The reaction HfCl4 → HfCl3* + Cl* at a full inhibitor layer of benzotriazole (bound by benzotriazole + OH* → C6H4N3* + H2O; 4.2 per nm²), less one molecule per cell, on amorphous HfO2 with 6.7 OH per nm² (1.19 nm² cell, gas at 10 Pa) was studied in transition-state theory on HSE06-D3(BJ)//r2SCAN+rVV10 (remark: not checked against measurements; from a constrained structure, not a true saddle; one patch of a glass that a learned potential made; other bonds change too; the top may be a constrained point on the way into the layer; with estimated vibrations), where its decadic logarithm of the reverse reaction rate constant, k in s⁻¹, at 250 °C equals 2.4.

Within transition-state theory on optB88-vdW//r2SCAN+rVV10, the reaction [C6H5S]* + Mo(CO)6 → [C6H5S]Mo(CO)5* + CO at a full inhibitor layer of benzenethiol (bound by PhSH → C6H5S* + ½ H2; 2.8 per nm²) on clean (100)-oriented TiN surface (1.78 nm² slab cell, gas phase at 10 Pa) (remark: not checked against measurements; an unconfirmed saddle; with estimated vibrations) is found to have a decadic logarithm of the reverse reaction rate constant, k in s⁻¹, at 250 °C of 6.4 and a lg of the reactive collision probability at the surface at 250 °C of -10.9.

Within transition-state theory on rev-vdW-DF2//r2SCAN+rVV10, the reaction C6H18NSi2* → CH2* + C5H16NSi2* at a full inhibitor layer of hexamethyldisilazane (bound by SiMe3(NHSiMe3) → Si2C6H18N* + ½ H2; 2.0 per nm²) on bare W(110) (1.48 nm² cell) (remark: r2SCAN+rVV10 missed its lab check on layers' densities and losses; some of the layer's molecules broke further as it was packed; the products may lie far above their lowest places; with estimated vibrations) is found to have a decadic logarithm of the reverse reaction rate constant, k in s⁻¹, at 250 °C of 10.2.

Within transition-state theory on rev-vdW-DF2//r2SCAN+rVV10, the reaction O-H* + MoO2(acac)2 → O-MoO2(acac)* + Hacac (MoO2(acac)2 = bis(acetylacetonato)dioxomolybdenum) at a full inhibitor layer of acetylacetone (enol) (bound by Hacac + OH* → C5H7O2* + H2O; 3.6 per nm²), less one molecule per cell, on a-Al₂O₃ (7.2 OH/nm²) (1.11 nm² slab cell, gas phase at 10 Pa) (remark: not checked against measurements; from a constrained structure, not a true saddle; one patch of a glass that a learned potential made; the inhibitors move aside, over an unknown barrier; the slab has a lower form; the top may be a constrained point on the way into the layer; with estimated vibrations) is found to have a decadic logarithm of the reverse reaction rate constant, k in s⁻¹, at 250 °C of 6.2 and a lg of the reactive collision probability at the surface at 250 °C of -12.2.

The reaction MoOCl4 → MoOCl4 (which only trades Cl with the surface, and is left with no bond to it) on Si(100)-(2×1), with one Cl on each dimer atom (1.18 nm² cell, gas at 10 Pa) was studied in transition-state theory on r2SCAN+rVV10 (remark: this method missed its lab check on sticking probabilities; a product has no bond to the surface, and might desorb; the saddle covers only part of the step), where its decadic logarithm of the reverse reaction rate constant, k in s⁻¹, at 250 °C equals 3.3.

The reaction MoF6 → MoF5* + F* (with one of the surface's O pulled off it and onto the Mo) on amorphous InGaZnO4 with 6.9 OH per nm² (1.16 nm² cell, gas at 10 Pa) was studied in transition-state theory on r2SCAN+rVV10 (remark: this method missed its lab check on sticking probabilities; a lower, reacted state exists; an approximate top, which may be no true saddle; one patch of a glass that a learned potential made; other bonds change too; the saddle covers only part of the step; the saddle may be that of another motion; the slab has a lower form; with estimated vibrations), where its decadic logarithm of the reverse reaction rate constant, k in s⁻¹, at 250 °C equals 10.8.

Within transition-state theory on optB88-vdW//r2SCAN+rVV10, the reaction RuO4 → RuO3* + O* at a full inhibitor layer of butyltrihydroxysilane (bound by Si(nBu)(OH)3 → SiC4H11O3* + ½ H2; 5.1 per nm²) on clean ruthenium (0001) surface (1.57 nm² slab cell, gas phase at 10 Pa) (remark: not checked against measurements; from a constrained structure, not a true saddle; other bonds change too; with estimated vibrations) is found to have a decadic logarithm of the reverse reaction rate constant, k in s⁻¹, at 250 °C of 1.1.

The reaction CCTBA → Co2(CO)5(C6H10)* + CO* (CCTBA = dicobalt hexacarbonyl tert-butylacetylene) at a full inhibitor layer of aniline (bound by aniline → C6H6N* + ½ H2; 5.4 per nm²) on clean copper (111) surface (1.48 nm² slab cell, gas phase at 10 Pa) was studied in transition-state theory on rev-vdW-DF2//r2SCAN+rVV10 (remark: not checked against measurements; a product has no bond to the surface, and might desorb; a structure isn't fully relaxed; a surface atom is drawn up, over an unknown barrier; from a constrained structure, not a true saddle; its electronic state is in doubt; with estimated vibrations), where its decadic logarithm of the reverse reaction rate constant, k in s⁻¹, at 250 °C equals 11.2.

Within transition-state theory on rev-vdW-DF2//r2SCAN+rVV10, the reaction [C4H9S]* + MoO2Cl2 → Cl* + [C4H9S]MoO2Cl at a full inhibitor layer of butanethiol (bound by BuSH + OH* → C4H9S* + H2O; 5.8 per nm²) on hexagonal La₂O₃(0001) surface with a hydroxyl density of 10.0 OH/nm² (1.20 nm² slab cell, gas phase at 10 Pa) (remark: not checked against measurements; from a constrained structure, not a true saddle; in the adsorbed product the ligand only bridges to the surface; other bonds change too; the constraint may raise the top; the slab has a lower form; the surface has many forms, and lower ones may exist; with estimated vibrations) is found to have a decadic logarithm of the reverse reaction rate constant, k in s⁻¹, at 400 °C of 10.1.

The reaction O-H* + Mo(cht)(CO)3 → O-Mo(CO)3(cht·H)* (Mo(cht)(CO)3 = tricarbonyl(cycloheptatriene)molybdenum) on m-ZrO₂(1̄11) hydroxylated with 4.5 bridging OH nm⁻² (1.33 nm² slab cell, gas phase at 10 Pa) was studied in transition-state theory on r2SCAN+rVV10 (remark: this method missed its lab check on sticking probabilities; a lower, reacted state exists), where its decadic logarithm of the reverse reaction rate constant, k in s⁻¹, at 250 °C equals 10.8.

Within transition-state theory on rev-vdW-DF2//r2SCAN+rVV10, the reaction Hf(NMe2)4 → C8H23HfN4* + H* (by C-H scission; Hf(NMe2)4 = tetrakis(dimethylamido)hafnium) at a full inhibitor layer of aniline (bound by aniline → C6H6N* + ½ H2; 3.4 per nm²), less one molecule per cell, on bare WC(0001), ending in W (0.88 nm² cell, gas at 10 Pa) (remark: not checked against measurements; the layer has a lower form; with estimated vibrations) is found to have a decadic logarithm of the reverse reaction rate constant, k in s⁻¹, at 250 °C of 8.9 and a lg of the reactive collision probability at the surface at 250 °C of -4.3.

Within transition-state theory on ωB97M-V//r2SCAN+rVV10, the reaction N-H* + HfCl4 → N-HfCl3* + HCl at a full inhibitor layer of (3-aminopropyl)triethoxysilane (bound by APTES → SiC9H22NO3* + H*; 1.7 per nm²) on amorphous Si₃N₄ with 4.3×10¹⁴ cm⁻² NH₂ and 4.3×10¹⁴ cm⁻² NH (1.16 nm² slab cell, gas phase at 10 Pa) (remark: not checked against measurements; its edge-sharing tetrahedra may be unusually reactive; one patch of a glass that a learned potential made; other bonds change too; the reference layer relaxed to a lower form; the slab has a lower form; with estimated vibrations) is found to have a decadic logarithm of the reverse reaction rate constant, k in s⁻¹, at 250 °C of 9.8, a −kB d ln k_des/d(1/T) of the gaseous product at 250 °C of 0.69 eV and a lg(k_des/s⁻¹) for gaseous product desorption, T = 250 °C of 9.1.